DFT results

* Sr₂NiGa₃ [#25]: DFT-r2SCAN field gradient Vzz (Ni) 1.70 ×10²¹ V/m², field gradient's asymmetry (Ni) 0.23, quadrupole coupling size (Ni) 6.66 MHz, highest NQR line (Ni) 3.36 MHz
* Ba₂MgIn₃Ge₄ [#115]: DFT-r2SCAN mean Bader basin volume (Ba) 28.6 Å³, mean Bader basin volume (Mg) 8.8 Å³, mean Bader basin volume (In) 25.0 Å³, mean Bader basin volume (Ge) 31.2 Å³
* Si [P21/m]: DFT-r2SCAN energy above hull 94 meV/atom, cohesive energy 4.57 eV/atom, density 2.25 g/cm³; vs measured: Si (diamond type, Fd-3m): cohesive energy = 4.68 eV per atom (Born-Haber cycle); Si (phase not stated): density = 2.33 g/cm³ (p+ diffused layer)
* CoRhPd [#156]: DFT-r2SCAN magnetisation 0.94 T, spin polarisation at Fermi level -47 %